pristine Ru(0001), reaction CoCp2 → Co(C5H5)* + C5H5* (CoCp2 = bis(cyclopentadienyl)cobalt) at a full inhibitor layer of acetic acid (bound by AcOH → C2H3O2* + ½ H2; 7.6 per nm²), in-plane cell area 1.57 nm² / r2SCAN+rVV10 (remark: not checked against measurements; an inhibitor lifts off the surface, over an unknown barrier; from a constrained structure, not a true saddle; includes a rearrangement of the surface; the inhibitors move aside, over an unknown barrier) / energy of the transition state with respect to the separated reactants 4.53 eV / transition-state energy relative to the adsorbed state 4.89 eV / transition-state energy difference between the inhibited and uninhibited surfaces (inhibited − uninhibited, each at its best site) 6.08 eV
pristine W(110), reaction MoO2(acac)2 → C10H13MoO6* + H* (by C-H scission; MoO2(acac)2 = bis(acetylacetonato)dioxomolybdenum) at a full inhibitor layer of bis(dimethylamino)dimethylsilane (bound by SiMe2(NMe2)2 → SiC4H12N* + C2H6N*; 1.3 per nm²), less one molecule per cell,, in-plane cell area 1.48 nm² / optB88-vdW//r2SCAN+rVV10 (remark: not checked against measurements) / energy of the transition state with respect to the separated reactants -4.87 eV / transition-state energy relative to the adsorbed state 0.43 eV / transition-state energy difference between the inhibited and uninhibited surfaces (inhibited − uninhibited, each at its best site) 0.31 eV / adsorbed-product state energy with respect to the isolated reactants -5.78 eV
bare TiN(100), reaction [C6H5O3P]H* + Ru(EtCp)2 → [C6H5O3P]Ru(EtCp)* + EtCpH (Ru(EtCp)2 = bis(ethylcyclopentadienyl)ruthenium) at a full inhibitor layer of phenylphosphonic acid (bound by PhPO3H2 → PC6H6O3* + ½ H2; 4.5 per nm²), 1.78 nm² cell / optB88-vdW//r2SCAN+rVV10 (remark: not checked against measurements; from a constrained structure, not a true saddle) / energy of the transition state with respect to the separated reactants 6.31 eV
amorphous HfO2 with 6.7 OH per 100 Å² of surface, reaction O-H* + HfCp(OMe)3 → O-Hf(C5H5)(OMe)2* + MeOH (HfCp(OMe)3 = (cyclopentadienyl)trimethoxohafnium) at a full inhibitor layer of aniline (bound by aniline + OH* → C6H6N* + H2O; 4.2 per nm²), less one molecule per cell,, in-plane cell area 1.19 nm² / rev-vdW-DF2//r2SCAN+rVV10 (remark: not checked against measurements; one patch of a glass that a learned potential made; the top may be a constrained point on the way into the layer) / energy of the transition state with respect to the separated reactants -0.18 eV / transition-state energy difference between the inhibited and uninhibited surfaces (inhibited − uninhibited, each at its best site) 1.31 eV
amorphous SiO2 with 4.1 OH per 100 Å² of surface, reaction Mo(MeCp)(CO)2(NO) → Mo(MeCp)(CO)(NO)* + CO (Mo(MeCp)(CO)2(NO) = dicarbonyl(methylcyclopentadienyl)(nitrosyl)molybdenum) at a full inhibitor layer of bis(dimethylamino)dimethylsilane (bound by SiMe2(NMe2)2 + H* → SiC4H12N* + C2H7N; 2.1 per nm²), in-plane cell area 1.45 nm² / rev-vdW-DF2//r2SCAN+rVV10 (remark: not checked against measurements; an unconfirmed saddle; one patch of a glass that a learned potential made; the slab has a lower form) / energy of the transition state with respect to the separated reactants 1.67 eV / transition-state energy relative to the adsorbed state 2.39 eV / transition-state energy difference between the inhibited and uninhibited surfaces (inhibited − uninhibited, each at its best site) 0.77 eV
amorphous Si3N4 surface with 4.3 NH2 nm⁻² and 4.3 NH nm⁻², reaction N-H* + Hf(NMe2)4 → N-Hf(NMe2)3* + HNMe2 (Hf(NMe2)4 = tetrakis(dimethylamido)hafnium) at a full inhibitor layer of (3-aminopropyl)triethoxysilane (bound by APTES → SiC9H22NO3* + H*; 1.7 per nm²), in-plane cell area 1.16 nm² / ωB97M-V//r2SCAN+rVV10 (remark: not checked against measurements; an unconfirmed saddle; its edge-sharing tetrahedra may be unusually reactive; one patch of a glass that a learned potential made; the reference layer relaxed to a lower form; the slab has a lower form) / energy of the transition state with respect to the separated reactants -0.16 eV / transition-state energy relative to the adsorbed state 0.92 eV / transition-state energy difference between the inhibited and uninhibited surfaces (inhibited − uninhibited, each at its best site) 0.82 eV
pristine Mo(110), reaction [C6H13S]* + Mo(CO)6 → [C6H13S]Mo(CO)5* + CO at a full inhibitor layer of hexanethiol (bound by HexSH → C6H13S* + ½ H2; 5.9 per nm²), in-plane cell area 1.54 nm² / r2SCAN+rVV10 (remark: not checked against measurements; the top may be a constrained point on the way into the layer) / energy of the transition state with respect to the separated reactants 5.48 eV
pristine Ir(111), reaction MoO2Cl2 → MoO2Cl* + Cl* at a full inhibitor layer of aniline (bound by aniline → aniline*; 1.3 per nm²), less one molecule per cell,, in-plane cell area 1.59 nm² / rev-vdW-DF2//r2SCAN+rVV10 (remark: not checked against measurements; an unconfirmed saddle) / energy of the transition state with respect to the separated reactants -1.61 eV / transition-state energy relative to the adsorbed state 0.48 eV / transition-state energy difference between the inhibited and uninhibited surfaces (inhibited − uninhibited, each at its best site) 0.22 eV